At the level of a mean-field microkinetic model on rev-vdW-DF2 (worse than guessing on published processes), three-reactant thermal ALD of iridium on the Ir(111) facet, with an Ir(CH2CHCH2)(CO)3 dose, then a NH3 dose, then a H2 dose (doses: 10 Pa for 2 s then 100 Pa for 10 s then 100 Pa for 10 s, with 5 s purges) (remark: this model missed its lab check; the model has no sink for the precursor's carbon, so any that stays limits growth; by-products leave only because the model's crowding weakens their binding; self-limited growth, with solid C favoured; growth that counts as self-limited may still rise with the dose) shows a net Ir growth per cycle (200 °C) of 7.2 atoms/nm². At the LDA level, rock salt-type AlN:In,Y (8.33% In, 8.33% Y, relative to all cations) (stress-free, one quasi-random Al40In4Y4N48 cell) (remark: the same calculation in r2SCAN+rVV10 missed its lab check) shows an energy relative to the wurtzite phase of 305.3 meV per formula unit. According to RPBE + harmonic transition-state theory on rescaled rev-vdW-DF2 geometries and vibrations, inward diffusion of F at the Si/Ti-terminated TiSi(210) surface (axes b < c < a, the most weakly bound atom of an adsorbed layer of 5.1 F atoms/nm² (5 per cell), with the others left on the surface, from its most stable site on the surface to that up to 2.15 Å deep) (remark: not checked against measurements) has a log10 of the rate constant in s⁻¹ (200 °C) of -12.5, a log10 of the rate constant in s⁻¹ (300 °C) of -8.1 and a log10 of the rate constant in s⁻¹ (400 °C) of -5.1. According to rev-vdW-DF2, the balanced reaction Mo(C6H6)2(g) + 9 CH3OH(g) ⟶ Mo(s) + 12 CH4(g) + 9 CO(g) (remark: this method missed its lab check, putting depositions too far uphill) has an electronic reaction energy of 0.01 eV, a reaction free energy with each gas at 1 bar (200 °C) of -8.67 eV, a reaction free energy with each gas at 1 bar (300 °C) of -10.22 eV and a reaction free energy with each gas at 1 bar (400 °C) of -11.76 eV. According to rev-vdW-DF2, the MoSi2(110) surface step SiH3N(CH3)2(a) → SiH2N(CH3)2(a) + H(a) (tetragonal phase, Mo/Si-terminated) (remark: this method missed its lab check) has an activation barrier from the adsorbed reactant of 0.21 eV and an energy of the transition state relative to the gas-phase reactant of -1.59 eV. According to rev-vdW-DF2, the reaction SiH2Cl2* → SiHCl2* + H* on Si-terminated IrSi(011) (axes b < a < c) precovered with 19.1 Ir per nm² (1.57 nm² cell) (remark: the saddle is mainly another motion than the bond's breaking) has a Si-H distance in the transition state (breaking bond) of 1.54 Å, a magnitude of the transition state's imaginary frequency (rigid slab) of 32 cm-1, a net Bader charge on the adsorbate in the transition state of 0.09 e and a zero-point correction to the forward barrier of -0.03 eV. According to HSE06, the (S_O–V_O) defect complex in α-quartz SiO2 (charge +1, spin 1/2, about C1 symmetry, nucleus: S with 2 Si at 2.10 Å, part of the defect, 2.1 Å from the atom with the most spin) (remark: this charge is never the stable one) has a net spin on the atom (in its Voronoi cell) of 0.105 electrons, a net s spin on the atom (in its PAW sphere) of 0.013 electrons, a net p spin on the atom (in its PAW sphere) of 0.062 electrons and a net d spin on the atom (in its PAW sphere) of 0.004 electrons. At the HSE06 ΔSCF on r2SCAN+rVV10 geometries level, a C atom (in C10H24N3W; bonded to N and 3 C; C-N 1.44 Å, C-C 1.53 to 1.54 Å) of the adsorbed product of the step O-H* + W(NtBu)2(NMe2)2 → O-W(NtBu)2(NMe2)* + HNMe2 on (-111)-oriented monoclinic HfO2 after surface hydroxylation (2.3 × 10¹⁴ terminal and 2.3 × 10¹⁴ bridging OH groups/cm²) (coverage 0.76 per nm²) (remark: not checked against measurements; the product may have lower forms) shows a core-level C 1s binding-energy shift (relative to C bonded to N and 3 C in gaseous W(NtBu)2(NMe2)2) of 0.23 eV. At the optB88-vdW//rev-vdW-DF2 level, the reaction Ru(cymene)(tmm)* → Ru(cymene)* + tmm* on Ru(0001) precovered with 7.5 NH per nm² (1.59 nm² cell, cymene: p-cymene, tmm: trimethylenemethane) (remark: the same calculation in rev-vdW-DF2 missed its lab check on clean surfaces' barriers; the layer has a lower arrangement that the search missed; the layer rearranges into a lower form than its reference; the clean surface's value is doubtful; only an estimate, as no saddle converged; it binds differently on the clean surface) shows an energy of the transition state less that on the clean surface, both relative to the gas of 1.70 eV. At the DD-r2SCAN + one-dimensional multiphonon theory with HSE06 coupling level, Te on O's site in alpha-Al2O3 (R-3c) (net spin 1 μB at charge -1 and 0 μB at charge -2) (remark: one charge is never the lowest (negative U); such values missed their lab check badly, and real capture can be far faster) shows a direct multiphonon capture cross-section at 300 K (electron capture at charge -1) of 3.1e-16 cm². According to r2SCAN, vacancy-compensated Er-doped Pca2₁ ZrO2, Er on 6.25% of cation sites and vacancies on 1.56% of O sites ((001) film at +2% biaxial strain, one quasi-random Zr30Er2O63 cell, uniform polarization reversal with the polar and spacer layers swapping roles) (remark: not checked against measurements; probably an upper bound) has a switching barrier of 8.7 meV per formula unit. At the harmonic transition-state theory on RPBE//rev-vdW-DF2 level, the decomposition of SiH2Cl2* to SiHCl2* + H* over Ni/Si-terminated NiSi(111) in the presence of coadsorbed CH2CHCH2 (1.7 nm⁻²) (1.16 nm² cell) (remark: the saddle is mainly another motion than the bond's breaking; the reactant is unbound in this method, so this means little) shows a log10 of the forward rate constant in s⁻¹ (200 °C) of 8.2, a log10 of the forward rate constant in s⁻¹ (300 °C) of 8.8 and a log10 of the forward rate constant in s⁻¹ (400 °C) of 9.2. According to PBEsol ΔSCF on r2SCAN+rVV10 geometries, a C atom (in C9H24N3Zr; bonded to 3 H and N; one of 3 alike) of the adsorbed product of the step O-H* + Zr(NEtMe)4 → O-Zr(NEtMe)3* + HNEtMe on La2O3(0001) (hexagonal, hydroxylated, 10.0 OH/nm²) (coverage 0.83 per nm²) (remark: not checked against measurements; one of several forms of this termination; the surface is metastable, as it has a lower form; the product may have lower forms; a little less sure, as it converged slowly) has a core-level C 1s binding-energy shift (relative to C bonded to 3 H and N in gaseous Zr(NEtMe)4, a mean over 4 such atoms) of -1.51 eV. According to optB88-vdW//rev-vdW-DF2, CHCHCHCHCC/Rh(100) (remark: the same calculation in rev-vdW-DF2 missed its lab check) has a formation energy (against CH4(g) and H2(g)) of 5.34 eV. According to HSE06, As adsorbed on free-standing single-layer 2H-WS2 (remark: a charge is only barely stable; such values missed their lab check) has a transition level above valence band (0/-1) of 2.36 eV, a transition level below conduction band (0/-1) of 0.00 eV and a transition level relative to the vacuum level (0/-1) of -3.75 eV. At the HSE06 level, Li_Ti in rhombohedral BaTiO3 (remark: this charge state isn't settled) shows a distance from the Li atom to its nearest neighbour, O (charge +1) of 1.86 Å, a displacement of the Li atom from the lattice site (charge +1) of 0.64 Å, a distance from the Li atom to its nearest neighbour, O (charge 0) of 1.89 Å, a displacement of the Li atom from the lattice site (charge 0) of 0.60 Å, a distance from the Li atom to its nearest neighbour, O (charge -3) of 2.17 Å and a displacement of the Li atom from the lattice site (charge -3) of 0.18 Å. At the HSE06 on r2SCAN geometries level, a Zn atom (neighbours O at 1.94, 1.95 and 2.04 Å; nearest metal Zn at 2.76 Å; 1.85 Å from the defect) with the most spin in its sphere at an O vacancy with one H 2.0 Å away (charge 0; as H on metal; the missing O was bonded to 4 Zn; the metals nearest to the vacant site are Zn at 1.9 Å, Zn at 1.9 Å, Zn at 2.3 Å, Zn at 2.4 Å and Zn at 3.4 Å) in amorphous In-Zn oxide (In:Zn = 1:5) (remark: not checked against measurements; a learned potential made the glass; it may ionize in a larger cell; the isotropic part lacks core polarization; this form is never the stable one in HSE06) shows an isotropic ⁶⁷Zn hyperfine coupling of 242 MHz, a principal ⁶⁷Zn hyperfine value (smallest in size) of 232 MHz, a principal ⁶⁷Zn hyperfine value (middle in size) of 234 MHz and a principal ⁶⁷Zn hyperfine value (largest in size) of 260 MHz. According to HISS + transition-state theory with r2SCAN prefactors, an O vacancy in amorphous InGaZnO4 (168-atom sample no. 7) (remark: a learned potential made the glass; not checked against measurements; corrected for the glass's own relaxation) has a log10 of the defect's diffusivity in cm²/s (at 100 °C, Fermi level at the conduction band minimum, with trapping at charge 0) of -25.8 and a log10 of the defect's diffusivity in cm²/s (at 200 °C, Fermi level at the conduction band minimum, with trapping at charge 0) of -20.4. According to HSE06 on r2SCAN geometries, a Ga atom (neighbours O at 1.85, 1.87, 1.91 and 2.20 Å; nearest metal Ga at 2.82 Å; 4.17 Å from the defect) at an O vacancy holding one H (charge 0; as H on metal; the missing O was bonded to 2 Ga and 1 Zn; nearest metals Ga at 1.6 Å, Zn at 1.8 Å, Ga at 3.0 Å, Zn at 3.3 Å and Ga at 3.4 Å) in gallium zinc oxide (amorphous, 2 Ga per 1 Zn) (remark: a learned potential made the glass; this form is never the stable one in HSE06) has a net s spin on the atom (in its PAW sphere) of 0.044 electrons, a net p spin on the atom (in its PAW sphere) of 0.052 electrons and a net d spin on the atom (in its PAW sphere) of 0.015 electrons. According to optB88-vdW//rev-vdW-DF2, the reaction Al(CH3CH(CH2)CH3)Cl* → Al(CH3CH(CH2)CH3)* + Cl* on Al-terminated Ni2Al3(10-11) (remark: the same calculation in rev-vdW-DF2 missed its lab check) has an activation barrier from the adsorbed reactant of 0.02 eV. According to HSE06 on r2SCAN+rVV10 geometries, perovskite-phase SrHfO3 with 2 erbium substituted for hafnium and 1 oxygen vacancy for every 8 formula units (lowest arrangement found, stress-free, space group Pm) (remark: not checked against measurements; 4f levels left out) has a computed band gap of 4.23 eV. At the ωB97M-V/SMD//B3LYP-D4 with no outer waters level, aqueous-phase [Cd(C6H6O7)(H2O)3] (distorted octahedral, singlet, ligand bound by 1 alcohol OH and 2 carboxyl O, protonated at carboxyl O and coordinated alcohol O; ligand, in any protonation state: citrate) shows an intrinsic atomic orbital charge on Cd of 1.59 e, an intrinsic atomic orbital charge on the citrate ligand of -1.79 e, a mean intrinsic atomic orbital charge per water ligand of 0.07 e and an intrinsic atomic orbital charge on the most positive H of 0.435 e. According to PBEsol on HSE06 geometries, Se on Si's site next to interstitial Ni in diamond cubic Si (Fd-3m) (charge +1, spin 1/2, about Cs symmetry, nucleus: Si with 3 Si at 2.33 to 2.34 Å and 1 Se at 2.49 Å, with the most spin) (remark: probably depends on the cell's size; the isotropic part lacks core polarization) has an isotropic ²⁹Si hyperfine coupling a of -20.0 MHz and an axial ²⁹Si hyperfine coupling b (A∥ = a + 2b) of -12.5 MHz. At the DD-RSH-CAM level, C_P in GaAl3P4 (P-43m, cubic) (an ordered alloy) shows a distance from the C atom to its nearest neighbour, Al (charge -1) of 2.00 Å and a displacement of the C atom from the lattice site (charge -1) of 0.02 Å.